- NaSrSCl (R3m): DFT (r2SCAN) calculated E_gap 3.9 eV
- Ti2PdFeZn2In2 (P-4m2): DFT (r2SCAN) (remark: doubtful) mean atomic volume 16 Å³ per atom
- Li2LaYSe4 (P2/m): WC mean atomic volume 24 Å³ per atom
- monoclinic Sr2Pd2Au2Si3Ge (C2): DFT (r2SCAN) DOS near E_F (about ±0.4 eV) 0.415 states/eV per atom, Γ-point frequency of the computational cell's topmost phonon branch 337.2 cm-1, enthalpy of mixing ΔH_mix from the I-4m2 end members SrPdAuSi2 and SrPdAuGe2 -2.639 meV atom⁻¹
- Ba2AgPO6 (I4/m): N12 formation energy per atom -1.8 eV per atom
- tetragonal Zr4PdAg (I422): hybrid DFT (HSE06) (remark: without LO-TO splitting) maximum zone-center phonon frequency (no LO-TO splitting) 234 cm-1
- MgHg6Te7 (R3m): TPSS (remark: doubtful: it includes the strain energy of another functional's geometry) formation energy per atom -0.2 eV per atom
- In3SbTe2 (Immm), at 1 GPa: DFT (r2SCAN) (remark: without LO-TO splitting) maximum zone-center phonon frequency (no LO-TO splitting) 131 cm-1
- orthorhombic Sr5Se4Te (Immm), ε = +3.6% along [001], all other strain components zero: r²SCAN0 calculated direct gap E_g,dir 3.832 eV
- tetragonal Mo2Ir (I4/mmm): hybrid DFT (HSE06) calculated E_gap 0.0 eV
- α-SnS (Pnma), +1.5% biaxial strain in the (001) plane: DFT (r2SCAN) (remark: without LO-TO splitting) maximum zone-center phonon frequency (no LO-TO splitting) 295 cm-1
- Sr5TeS3Se (Cm): SevenNet-0 (machine-learned potential) G_VRH 22.27 GPa, Hill-averaged Young's modulus 56.70 GPa, Γ-point frequency of the computational cell's topmost phonon branch 206.5 cm-1, enthalpy of mixing ΔH_mix from the C2/m end members Sr5S4Se and Sr5Te4Se 23.09 meV atom⁻¹, polycrystalline Poisson's ratio ν (Hill average) 0.273, isotropic aggregate V_P 4.213 km/s
- tetragonal YLuAgO2 (I4mm): DFT (r2SCAN) lattice parameter along the a axis 3.863 Å, lattice constant c 11.76 Å, theoretical density 7.644 g/cm³, mean nearest-neighbour distance 2.416 Å
- tetragonal Li2CdSiSe4 (I-42m): LMBJ electron effective mass m* 0.27 mₑ
- monoclinic Ru2Ti2CN (Pm): DFT (PBEsol) (remark: doubtful: it relaxed to a cell whose proportions differ from the given one's by over 8%) incompressibility 258 GPa
- Ti3Ag5 (Amm2): hybrid DFT (HSE06) enthalpy of mixing ΔH_mix with respect to pure P63/mmc titanium and P63/mmc silver 106.7 meV atom⁻¹, polycrystalline Poisson's ratio ν (Hill average) 0.330, isotropic aggregate V_P 4.053 km/s, polycrystalline transverse sound velocity 2.039 km/s, θ_D from the mean sound velocity 262.6 K
- tetragonal CuHg2AlSe4 (I-4): mBEEF (remark: doubtful: it includes the strain energy of another functional's geometry) formation energy per atom -0.5 eV per atom
- hexagonal Y3Ir2CuAl3 (P-62m): DFT (PBEsol) lowest optical phonon frequency at Γ (imaginary shown as negative) 80.20 cm-1, phonon-limited basal-plane resistivity at 300 K 55.79 uOhm cm, phonon-limited electrical resistivity ρ_c at 300 K 22.06 uOhm cm, electron-phonon interaction constant lambda 0.432, mean free path of electrons at 300 K 5.490 nm
- triclinic Zn2SiGePAs3 (P1): DFT (PBEsol) mean atomic volume 21 Å³ per atom
- orthorhombic YCuSSe (Cmm2): r²SCAN+SOC directionally averaged hole effective mass (harmonic mean) 1.014 mₑ
- TiAuIn2 (P4/mmm), -1.2% uniaxial strain along [001]: HSE12s+SOC DOS near E_F (about ±0.2 eV) 0.476 states/eV per atom, ⟨v_F⟩ 5.072 10⁵ m/s, elastic strain energy 0.706 meV atom⁻¹, tension-positive uniaxial stress -1.208 GPa
- ZrPtGeSi (Pmn21): AM05 formation energy per atom -0.7 eV per atom
- rhombohedral MnPbO3 (R-3): DFT (r2SCAN) formation energy per atom -1.8 eV per atom
- tetragonal HfTiRuN3 (I4mm): DFT (PBEsol) lowest optical phonon frequency at Γ (imaginary shown as negative) -91.92 cm-1
- Bi3AsSe6 (R3m), +1% biaxial strain in the (0001) plane: DFT (LDA) elastic strain energy 1.560 meV atom⁻¹, mean biaxial stress (tension positive) 0.960 GPa
- orthorhombic SiSe2 (Ibam), constrained to the SiS2 lattice: r²SCAN+rVV10 calculated direct gap E_g,dir 2.020 eV
- orthorhombic Al5As3Se3 (Pmm2): DFT (PBEsol) θ_D from the mean sound velocity 302.2 K
- hexagonal AgRhO2 (P6_3/mmc): PET-MAD-S 1.6 (machine-learned potential) directionally averaged lattice thermal conductivity κ_L at 300 K 56.13 W m⁻¹ K⁻¹, 300 K lattice thermal conductivity (LTC) transverse to the c axis 67.26 W m⁻¹ K⁻¹, c-axis lattice thermal conductivity at 300 K 33.88 W m⁻¹ K⁻¹, isotopically pure lattice thermal conductivity κ_pure at 300 K, averaged over x, y and z 56.81 W m⁻¹ K⁻¹
- La2PdCuGe2 (P-6m2), +0.8% uniaxial strain along [1-100]: SevenNet-0 (machine-learned potential) mean atomic volume 23 Å³ per atom
- monoclinic In2AlP2As (Cm): vdW-DF3-opt1 electron effective mass m* 0.06 mₑ
- rhombohedral InAl3NSb3 (R3m): PET-OMat-S (machine-learned potential) (remark: doubtful: the cell is unstable against strain in DFT) G_VRH 23.65 GPa, Hill-averaged Young's modulus 62.09 GPa, elastic stiffness constant C11 98.23 GPa, elastic stiffness constant C12 47.39 GPa, elastic stiffness constant C13 32.19 GPa, elastic stiffness constant C33 82.73 GPa
- monoclinic Ba4TeSI2 (P2/m): PET-OMat-S (machine-learned potential) incompressibility 23 GPa